Crystal  Symmetry  Case  Theory  Remark  Result
4H-silicon carbide  -  nearest-neighbor Ga_Si–V_C pair, 4H polytype, charge 0, spin 1/2, on the hexagonal site of Si and the quasi-cubic site of C, about Cs symmetry, nucleus: Si with 4 C at 1.88 to 1.91 Å, 3.05 Å from the atom with the most spin  PBEsol on HSE06 geometries  the isotropic part lacks core polarization  isotropic ²⁹Si hyperfine parameter A_iso -19.1 MHz; axial spin-dipolar term b of the ²⁹Si A-tensor (A∥ = a_iso + 2b) -2.61 MHz
alpha-quartz silicon dioxide  P3_221  nearest-neighbor P_Si–H_i pair, net spin moment: 1 μB for charge -1, 0 μB for charge -2, metastable defect configuration for charge -2  HISS  one charge is never the lowest (negative U); a lower electronic state was found; the pair isn't bound at some charges; such values missed their lab check  E_rel (q = -1, from the q = -2 geometry) 2.76 eV; E_rel (q = -2, from the q = -1 geometry) 2.41 eV
amorphous In-Ga oxide (In:Ga = 2:1)  -  Ga atom (with a share of the trapped electrons; neighbours O at 1.90, 1.92 and 1.92 Å; nearest metal Ga at 2.60 Å; 2.77 Å from the defect) at an O vacancy holding one H (charge -1; as H on metal; the missing O was bonded to 1 In and 2 Ga; nearest metals Ga at 1.8 Å, Ga at 2.0 Å, In at 2.4 Å, Ga at 2.8 Å and In at 3.1 Å)  LAK on r²SCAN geometries  such values missed their lab check; a learned potential made the glass; it may ionize in a larger cell; metals trap two of the electrons, and in HSE06 such forms are almost never as stable as charge +1; the sign means little, as η is near 1  gallium-71 quadrupolar coupling C_Q -17.2 MHz; electric field gradient asymmetry parameter 0.94
bixbyite indium(III) oxide  Ia-3  nearest-neighbor C_O–Ti_In pair, charge +2, spin 1/2, on the In site with 6 O at a mean 2.19 Å, about C1 symmetry, nucleus: O with 4 In at 2.11 to 2.25 Å, 3.45 Å from the atom with the most spin  DD-PBE0 on HSE06 geometries  -  isotropic hyperfine interaction with the oxygen-17 nucleus -9.94 MHz; A_dip(¹⁷O) (A∥ = A_iso + 2A_dip) -3.78 MHz; nuclear quadrupole coupling constant of ¹⁷O 1.79 MHz; Voronoi spin population of the atom 0.024 electrons